Simulation summary

Task: estimate the PBE result for Ti5SnS4 (space group R-3m).
Answer: volume per atom 16.0 Å3/atom

Task: estimate the r2SCAN result for hexagonal UIr₃B₂ (space group P6/mmm) (remark: the magnetic order is undecided).
Answer: maximum local moment m_max 2.08 μB, net magnetization 0.00 T, magnitude of the spin polarisation of the Fermi-level density of states 0.0 % and magnetic energy difference ΔE = E_other − EFM (lowest-energy other order) -1 meV per magnetic atom

Task: estimate the r2SCAN result for double perovskite Ba₂GdTaO₆ (space group I4/m).
Answer: maximum local moment m_max 6.84 μB, net magnetization 0.53 T and magnetic energy difference ΔE = E_other − EFM (lowest-energy other order) 0.0 meV per magnetic atom

Q: What does r2SCAN give for orthorhombic CuSi₂N₃ (space group Cmc2₁)?
A: The shear elastic modulus is 102 GPa and the E is 247 GPa.

Task: estimate the HSE06 result for BAsO3 (space group Cc).
Answer: calculated bandgap energy 5.39 eV

Task: estimate the r2SCAN result for cubic Ba₂HfWO₆ (space group Fm3̄m).
Answer: enthalpy of formation -3.11 eV per atom

Q: What does r2SCAN give for NaCaScF6 (space group P-6)?
A: The calculated bandgap energy is 6.98 eV.

Task: estimate the HSEsol result for trigonal Cd₃PCl₃ (space group P3̄m1).
Answer: calculated direct band gap 3.08 eV, density 4.43 g/cm³ and formation energy ΔEcp relative to the most competing phases 6 meV atom⁻¹
In experiments on Cd3PCl3 (trigonal, P-3), the density is 4.4 g/cm³ (powder, measured density).

Q: What does r2SCAN give for tetragonal Ba₄CdS₅ (space group I4/m)?
A: The density is 4.47 g/cm³, the formation energy ΔEcp relative to the most competing phases is 115 meV atom⁻¹ and the cohesive energy per atom is 4.40 eV per atom.

Q: What does r²SCAN+D4 give for trigonal TiTe₂ (space group P3̄m1)?
A: The density is 5.94 g/cm³, the formation energy ΔEcp relative to the most competing phases is -30 meV atom⁻¹ and the DOS at the Fermi level is 0.41 per eV per atom.
Measurements on TiTe2 (hexagonal, P-3m1) find a density of 6.34 g/cm³.

Q: What does r2SCAN give for Na5Mn6Sb4As2 (space group Cm)?
A: The volume per atom is 24.2 Å3/atom.

Task: estimate the PBE result for rhombohedral LiCr₂VO₆ (space group R3).
Answer: volume per atom 9.7 Å3/atom

Q: What does PBE give for trigonal LaMgSnI (space group P3̄m1)?
A: The density is 4.52 g/cm³, the formation energy ΔEcp relative to the most competing phases is 7 meV atom⁻¹ and the cohesive energy per atom is 3.43 eV per atom.

Q: What does r²SCAN+U give for CoRuO4 (space group I41md)?
A: The magnetization M is 0.05 μ_B/atom.

Task: estimate the r²SCAN+rVV10 result for tetragonal EuSO₄ (space group I4̄).
Answer: density 5.57 g/cm³, formation energy ΔEcp relative to the most competing phases 91 meV atom⁻¹ and cohesive energy per atom 5.14 eV per atom
When EuSO4 (BaSO4 type, Pnma) is measured, the density is 5.38 g/cm³ (X-ray diffraction).

Q: What does PBE give for monoclinic NaMnO₂ (space group P2₁/c)?
A: The enthalpy of formation is -1.69 eV per atom.

Q: What does r²SCAN+rVV10 give for Na2BaPb (space group Fm-3m)?
A: The density is 5.23 g/cm³, the formation energy ΔEcp relative to the most competing phases is 12 meV atom⁻¹, the cohesive energy per atom is 2.28 eV per atom and the DOS at the Fermi level is 0.08 per eV per atom.

Task: estimate the r²SCAN+U result for monoclinic GdScWO₆ (space group P2₁) (remark: the magnetic order is undecided).
Answer: magnetization M 0.00 μ_B/atom

Q: What does r2SCAN give for RbTlIn2S4 (space group P4/mcc)?
A: The volume per atom is 26.9 Å3/atom.

Q: What does r2SCAN give for orthorhombic NiPt(CN)₄ (space group Cmmm)?
A: The density is 3.46 g/cm³, the formation energy ΔEcp relative to the most competing phases is 259 meV atom⁻¹ and the cohesive energy per atom is 5.77 eV per atom.

Task: estimate the r2SCAN result for Y3Sc5O12 (space group Pm).
Answer: calculated bandgap energy 4.85 eV

Task: estimate the r2SCAN result for tetragonal Gd₂YS₄ (space group P4/mmm).
Answer: density 5.23 g/cm³, formation energy ΔEcp relative to the most competing phases 99 meV atom⁻¹, cohesive energy per atom 5.69 eV per atom and DOS at the Fermi level 0.24 per eV per atom

Q: What does r²SCAN+rVV10 give for rhombohedral ordered Mg₀.₅Cd₀.₅Te (space group R3m)?
A: The density is 4.79 g/cm³, the formation energy ΔEcp relative to the most competing phases is 2 meV atom⁻¹ and the cohesive energy per atom is 2.81 eV per atom.

Q: What does r2SCAN give for monoclinic PbSnF₄ (space group P2₁/m)?
A: The enthalpy of formation is -2.44 eV per atom.